Simulation summary

InSb3STe5 (Cm), sheet, 1 layer by rVV10 -> average electron effective mass 0.14 m_0
YMoN3 (P21/m) by mBJ -> average electron effective mass 0.84 m_0
ZnMgGeO4 (Cm, No. 8) by LAK -> average electron effective mass 0.32 m_0
CdIn4P4Se (R3m) by r²SCAN -> average electron effective mass 0.07 m_0
Sr2BaSi3O9 (R3m, No. 160) by TASK -> average electron effective mass 0.47 m_0
As2Se3 (P-3m1), sheet, 2 layers by rVV10 -> average electron effective mass 0.09 m_0
ThCaI6 (C2/m, No. 12) by HSE06+D3(BJ) -> average electron effective mass 0.76 m_0
Ag3Rb2KO6 (P2/m, No. 10) by r²SCAN-L -> average electron effective mass 0.81 m_0